Within r²SCAN molecular dynamics, one impact of a neutral 35 eV Ar atom on clean MgO(100) (impinging along the normal 0.1 Å from the top atom (O), path 0.09 Å from O at the top and 0.10 Å from Mg sunk 2.1 Å below the top, 0 K substrate) (remark: not checked against measurements; the total energy wasn't well conserved; one trajectory, not a mean) is found to have a kinetic energy of the reflected Ar of 5.36 eV and a share of its energy that the reflected Ar keeps of 15.3 %. One impact of a neutral 50 eV Ar atom on β-Si3N4(0001) with F and NH coverages of 6.0 and 6.0 nm⁻² (vertical incidence, aimed 0.1 Å from the highest Si, line passing 0.93 Å from an F at z = +1.1 Å and 0.10 Å from an Si at z = −0.1 Å (z up from the top), slab 0 K) was studied in r²SCAN molecular dynamics (remark: not checked against measurements; one trajectory, not a mean), where its kinetic energy of the reflected Ar equals 2.97 eV, its share of its energy that the reflected Ar keeps equals 5.9 %, its exit angle of the reflected Ar (from the normal) equals 16 degrees and its scattering angle of the reflected Ar (from its incident direction) equals 164 degrees. One impact of a neutral 15 eV Ar atom on bare amorphous Al2O3 (incident along the normal, aimed at a point 0.1 Å from the highest atom, which is O, on a line that passes 0.10 Å from O at the top and 1.49 Å from Al 0.5 Å below the top, slab at 0 K) was studied in r²SCAN molecular dynamics (remark: not checked against measurements; the total energy wasn't well conserved; one trajectory, not a mean; a learned potential made the glass), where its kinetic energy of the reflected Ar equals 0.15 eV and its share of its energy that the reflected Ar keeps equals 1.0 %. Within r²SCAN molecular dynamics, one impact of a neutral 25 eV Ar atom on Mo(110), with half a layer of O in threefold hollows (2×1) (incident along the normal, on a line that passes 0.97 Å from Mo 0.1 Å below the top and 1.70 Å from Mo at the top, slab at 0 K) (remark: not checked against measurements; one trajectory, not a mean) is found to have a kinetic energy of the reflected Ar of 7.45 eV, a share of its energy that the reflected Ar keeps of 29.8 %, an exit angle of the reflected Ar (from the normal) of 27 degrees and a scattering angle of the reflected Ar (from its incident direction) of 153 degrees.